r²SCAN+rVV10//rev-vdW-DF2 run on decomposition BN* → B* + N* on the Si-terminated RhSi(011) slab (MnP prototype, axes b < a < c) (remark: not checked against measurements) finished: reaction energy (each species adsorbed separately) = 2.10 eV
r²SCAN+rVV10//rev-vdW-DF2 run on H loss from cyclo[C(CH3)(NCH3)N(CH3)SiH]* to the surface, giving cyclo[C(CH3)(NCH3)N(CH3)Si]* + H*, on Ir(111) (remark: not checked against measurements; a bond is so stretched that an adsorbate may be little more than its pieces) finished: reaction energy (each species adsorbed separately) = -0.88 eV
rev-vdW-DF2 run on dissociation of adsorbed SiH4 into adsorbed SiH3 and H on Cl-precovered Rh(111) (4.0 Cl atoms per nm²), supercell area of 1.01 nm² (remark: not checked against measurements; an adsorbed state may be short-lived; it may split as it lands) finished: reaction energy (each species adsorbed separately) = -1.78 eV
ωB97M-V//r²SCAN+rVV10 run on α-cristobalite SiO2(101) with 4.9 single silanols per nm², reaction O-AlMe(OiPr)* → O-AlHMe* + Me2C=O (β-hydride elimination; following O-H* + AlMe2(OiPr) → O-AlMe(OiPr)* + CH4; the grafted Al is bonded to one O and one OH of the surface), 1.63 nm² cell (remark: not checked against measurements) finished: reaction energy (to the separated products) = 2.71 eV, reaction energy (to the separated products, at the best site found) = 2.56 eV, reaction energy (to the adsorbed products, before desorption) = 1.86 eV, desorption energy of the gaseous product = 0.85 eV